DFT results

Q: What does r²SCAN give for V3C2F (space group P-4m2)?
A: The electronic density of states near the Fermi level (within about 0.2 eV) is 0.555 states/eV per atom, the degree of spin polarisation around EF is 6.20 % and the largest local magnetic moment (spin contribution) is 1.264 μ_B.